First-principles data

According to ωB97M-V//ωB97X-D3(BJ), the gas-phase dissociation InMe2(NC4H8)⁻ → InMe(NC4H8) + CH3⁻ (ligand: pyrrolidino) (remark: not checked against measurements) has a 0 K dissociation energy of 3.06 eV. At the r2SCAN+rVV10 with PBEsol's Born charges and ε∞ level, anatase TiO2 with 4 Ti replaced by Sn in a supercell of 8 formula units (one SQS realization, zero-stress geometry, s.g. P2221, axes in the parent anatase setting with a ≤ b, fixed-cell monodomain response at 0 K) (remark: this method missed its lab check) shows a min. principal dielectric constant (static) of 14.2, an intermediate principal static dielectric constant of 52.3 and a static relative permittivity ε_r (maximum principal value) of 74.9. According to r2SCAN + Boltzmann transport with electron-phonon scattering, Sr2N (R-3m) (remark: this method missed its lab check; without dispersion, so weakly bound layers or chains may lie too far apart) has a ρ_ph along the a axis at 295 K of 5.69 μΩ cm, an electron-phonon resistivity at 295 K along [001] of 93.7 μΩ cm, a phonon-limited resistivity 3/Tr(σ) at 295 K of 8.29 μΩ cm and an electron mean free path λ at 295 K, from the ρλ product and the phonon-limited resistivity of 40.4 nm. At the RPBE level, Li2AgAl (F-43m) (remark: not checked against measurements) shows a λ_e-ph of 0.373, a transport electron-phonon coupling constant λ_tr of 0.370 and an Allen-Dynes logarithmic average phonon frequency of 18.0 meV. According to rev-vdW-DF2, the band of the bend of OH bonded to Si (mixed with the Si-O stretch of OH bonded to Si; 6 modes per cell) at the reacting site after the step O-H* + MoOCl4 → O-MoOCl3* + HCl on hydroxylated α-cristobalite SiO2(101) (single silanols, 4.9 OH/nm²) (slab model with a cell area of 1.6 nm²) (remark: not checked against measurements; the product may have lower forms) has an out-of-plane IR intensity per cell of 110 km/mol. According to RPBE on rescaled rev-vdW-DF2 geometries, In in place of one Al atom 1.1 Å below the Al-terminated Al3Ti(110) surface (remark: the same calculation in rev-vdW-DF2 missed its lab check on pure metals; reference state: not fully relaxed) has a solute segregation energy (zero at the corresponding site 4.0 Å deep, negative where this site is more stable) of -0.43 eV. According to rev-vdW-DF2, the Si_Ni defect 4.2 Å beneath the Al/Ni-terminated (110) surface of NiAl (remark: this method missed its lab check on pure metals) has a substitution energy of Si for Ni relative to solid Si and ferromagnetic bulk Ni of 2.17 eV. According to DFT (LDA), 6.25% Si-substituted polar orthorhombic HfO2 (Pca21) with layer-by-layer dopant filling of adjacent cation planes normal to b (Hf30Si2O64 periodic cell, no epitaxial constraint, relaxed lattice) (remark: not checked against measurements) has a lattice constant a of 5.195 Å, a b of 4.955 Å and a c lattice parameter of 4.982 Å. According to ωB97X-D3(BJ), gaseous HfH2Cl (name: chlorodihydridohafnium) has a centre-to-ligand Hf–H distance of 1.879 Å, an internuclear separation R(Hf–Cl) of 2.335 Å, a Cl-Hf-H bond angle of 121 deg and an angle between two Hf–H bonds of 118 deg. At the ωB97M-V//r2SCAN+rVV10 level, the reaction O-H* + Ru(EtCp)(NC4H4) → O-Ru(EtCp)* + pyrrole (Ru(EtCp)(NC4H4) = (ethylcyclopentadienyl)(pyrrolyl)ruthenium) on amorphous Ta2O5 with 4.7 OH/nm² (1.27 nm² periodic slab model) (remark: not checked against measurements; one patch of a glass that a learned potential made; the slab has a lower form) shows a reaction energy to the adsorbed products, relative to the separated reactants of -0.96 eV, a reaction energy from the separated reactants to the separated products of 0.03 eV, an annealed-surface reaction energy, separated reactants to separated products of -0.26 eV and an E_des of the gaseous product of 0.99 eV. At the PBEsol ΔSCF on r2SCAN+rVV10 geometries level, a C atom (in C2H5S; bonded to 3 H and C) of the adsorbed product of the step EtSH → SEt* + H* (EtSH dissociates at a bond to H) on adsorbate-free Mo (110) facet (θ = 0.89 nm⁻²) (remark: not checked against measurements; the product may have lower forms) shows a core-level C 1s binding-energy shift (relative to C bonded to 3 H and C in gaseous EtSH, after adding the adsorbate-free surface's work function) of -1.08 eV. At the LAK on r2SCAN geometries level, an In atom (bonded to 5 O; 3.27 Å from the defect) at an O vacancy holding two H (charge 0; as two H on metals; the missing O was bonded to 4 In; nearest metals In at 2.2 Å, In at 2.2 Å, In at 2.2 Å, In at 2.3 Å and In at 3.7 Å) in amorphous In-Ga-Zn oxide (In:Ga:Zn = 4:1:1) (remark: such values missed their lab check, which had only other elements; a learned potential made the glass; includes a lasting rearrangement of the glass) shows a ¹¹⁵In quadrupolar coupling constant C_Q of 221 MHz. According to B3LYP-D4/C-PCM, the intermediate species in Al–N bond rupture via HF attack on Al(OH)2(H2O)-NHAl(OH)2(H2O) (a molecular model of AlN) in aqueous medium (3 further explicit waters, etchant at 1 mol/L, a path on which the metal first binds the new group; at this point: with the bond whole and a new group other than water on the metal) has an interatomic distance r(Al-N) for the bond to the departing group of 1.914 Å, a new Al–F bond length of 1.715 Å and an angle of the new bond relative to the bond to the leaving group of 106 deg. According to harmonic transition-state theory on r2SCAN+rVV10//rev-vdW-DF2, the reaction RuCp2* → Ru(cyclo[CCHCHCHCH])(Cp)* + H* on Ru(10-11) (remark: the same calculation in rev-vdW-DF2 missed its lab check on barriers) has a log₁₀ of the forward rate constant k_f (s⁻¹) at 200 °C of 10.5, a log₁₀ of the forward rate constant k_f (s⁻¹) at 300 °C of 10.9, a log₁₀ of the forward rate constant k_f (s⁻¹) at 400 °C of 11.2, a log10 of the backward rate constant in site⁻¹ s⁻¹ at 300 °C and unit coverages of -17.7 and a base-10 logarithm of the reactive sticking coefficient at 300 °C of 0.0. At the DD-PBE0 level, interstitial H in amorphous InGaZnO4 of low density (4.75 g/cm³) (mean over sites) (remark: a learned potential made the glass; only 16 of 32 sites gave a value; leaves out levels buried in the valence band, so may be too shallow) shows an occupied H single-particle level referenced to the conduction band edge, charge -1 of -3.62 eV. At the B2GP-PLYP-D3(BJ)//ωB97X-D3(BJ) level, the gas-phase DEA pathway of Ru(C4H6)(CO) with Ru(C4H6)⁻ as the ionic fragment and CO as the neutral fragment (ligand: butadiene) (remark: not checked against measurements) shows a thermochemical reaction threshold ΔE(0 K) of 2.11 eV. According to RPBE//rev-vdW-DF2, adsorbed SiBr on Si-terminated TaSi2(10-12) (remark: the same calculation in rev-vdW-DF2 missed its lab check) has a ΔE_form with SiH4, HBr and H2 gases as the energy reference of -1.11 eV. At the r2SCAN+rVV10//PBE0-D3(BJ) level, the gas-phase reaction Al(CH3CH(CH2)CH3)2(dmap) → AlH(CH3CH(CH2)CH3)(dmap) + CH3C(CH2)CH3 (dmap: 1-dimethylamino-2-propoxide) (remark: the same calculation in ωB97M-V missed its lab check) shows a reaction enthalpy at 298 K of 104.2 kJ/mol. At the r2SCAN+rVV10 level, Al atom occupying the N lattice site of a freestanding h-BN single layer (remark: the same atoms are lower as another defect; the conduction band edge is a weakly bound state; such values missed their lab check) shows a donor ionization energy (+/0) of 4.23 eV and a (0/-) acceptor level below the conduction band of 1.44 eV. According to HSE06 on r2SCAN geometries, an In atom (bonded to 5 O; to 6 O without the defect; 3.26 Å from the defect) at an O vacancy holding two H (charge 0; as two H on metals; the missing O was bonded to 3 In and 1 Zn; nearest metals In at 2.1 Å, Zn at 2.3 Å, In at 2.5 Å, In at 2.6 Å and Zn at 3.4 Å) in amorphous oxide with a metal composition of In:Ga:Zn = 1:1:2 (remark: such values missed their lab check, which had only other elements; a learned potential made the glass; includes a lasting rearrangement of the glass) has a ¹¹⁵In quadrupolar coupling constant C_Q of -239 MHz. At the r2SCAN + a Boltzmann size-effect model level, Ni2B (dinickel boride) (I4/mcm) ((101) single crystal, transport along [11-1], fully diffuse surface scattering (p = 0)) (remark: not checked against measurements; its bulk resistivity comes from a calculation that missed its lab check) shows a thin-film resistivity at 295 K and 5 nm thickness of 17.3 μΩ cm, a thin-film resistivity at 295 K and 10 nm thickness of 13.0 μΩ cm and a thin-film resistivity at 295 K and 20 nm thickness of 10.7 μΩ cm. According to RPBE, the Al vacancy on Al-terminated CsCl-type RhAl(210) (ideal cut, lowest-energy termination) (remark: not checked against measurements) has an effective formation energy E_f,eff at T = 300 °C, referenced to the stoichiometric bulk of 0.30 eV. According to ωB97M-V/SMD//B3LYP-D4, the SiF3-OSiH3 + 2 HF reaction (aqueous, Si-O cleavage, SiO2 cluster model) (3 extra explicit H2O, [preassociated etchant] = 1 M, associative alternative to the lowest-energy path found) (remark: this method missed its lab check) has an overall free-energy barrier ΔG‡ (25 °C, largest climb from the reactants or any earlier minimum) of 32.8 kJ/mol. At the scalar-relativistic PBE0 level, a single gas-phase pair of neutral Ne and Kr atoms (lowest state found, E(AB) − E(A) − E(B)) (remark: the same calculation in r2SCAN missed its lab check on noble gases' repulsion below 80 eV) shows an interatomic potential at 1 Å of 64.49 eV, an interatomic potential at 1.1 Å of 44.20 eV, an interatomic potential at 1.2 Å of 31.58 eV, an interatomic potential at 1.3 Å of 23.11 eV, an interatomic potential at 1.4 Å of 16.97 eV and an interatomic potential at 1.5 Å of 12.35 eV.